According to r2SCAN+rVV10, Pr12Si5Se28 (0 0 1) in P1 has a surface energy per unit area of 0.7 J m⁻².
At the r2SCAN+rVV10 level, Tl2CdBr2Cl2 (1 0 1) in Ama2 (remark: perhaps lowered by a distortion) shows a surface energy per unit area of 0.3 J m⁻².
At the r2SCAN+rVV10 level, TlAgTe2 (2 0 1) in P4/nmm shows a surface energy per unit area of 0.4 J m⁻².
At the r2SCAN level, the (311) surface of Er3Pd8Sb4 in Fm-3m shows a surface energy per unit area of 1.2 J m⁻².
According to r2SCAN, Tb6Ni2Ga (1 0 0) in Immm (without spin polarization) has a surface energy per unit area of 1.1 J m⁻².
According to r2SCAN, β-zinc diphosphide (1 1 0) in P2_1/c has a surface energy per unit area of 0.6 J m⁻².
According to r2SCAN, SrLaZnRuO6 (0 1 1) in P2_1 (remark: may be polar) has a surface energy per unit area of 1.4 J m⁻².
According to r2SCAN+rVV10, CaBiO3 (0 1 2) in P2_1/c has a surface energy per unit area of 1.0 J m⁻².
At the r2SCAN level, Ti3Re2Pt (1 0 2) in P4/mmm shows a surface energy per unit area of 2.8 J m⁻².
According to r2SCAN+rVV10, InSnSb (01-11) in P3m1 has a surface energy per unit area of 0.5 J m⁻².
According to r2SCAN, the (102) surface of Ba3ZnB5O10(PO4) in Pmn21 (remark: perhaps lowered by a distortion) has a surface energy per unit area of 0.9 J m⁻².
At the r2SCAN level, Sr8BiAl11O24Se2 (1 1 1) in P-4 (remark: may be polar) shows a surface energy per unit area of 1.1 J m⁻².
According to r2SCAN+rVV10, the (310) surface of Y2Cu2Ag in P4/mbm has a surface energy per unit area of 1.4 J m⁻².
According to r2SCAN, the (2-10) surface of TiBe8Sn7As12P4 in P1 (remark: may be polar) has a surface energy per unit area of 0.9 J m⁻².
At the r2SCAN level, dicalcium aluminate (3 1 0) in Ima2 (remark: may be polar) shows a surface energy per unit area of 1.6 J m⁻².
According to r2SCAN+rVV10, Cu2BeSiTe4 (0 0 1) in I-42m has a surface energy per unit area of 0.6 J m⁻².